First-principles data

InRhCu₁₀ (Cm, no. 8) was studied in WC, where its calculated electronic band gap equals 0.00 eV.
Zinc on the indium site (next to 2 S and 2 Se) in AgIn₅S₄Se₄ (P4̄2m, no. 111) (substituted fraction x = 1/10) was studied in r2SCAN+D3(BJ)-ATM (remark: doubtful: the moment doesn't fit the electron count, so bands are partly filled on this k-mesh), where its net magnetic moment of the simulation cell (spin only) equals 0.649 μ_B and its highest spin moment of any atom equals 0.083 μ_B.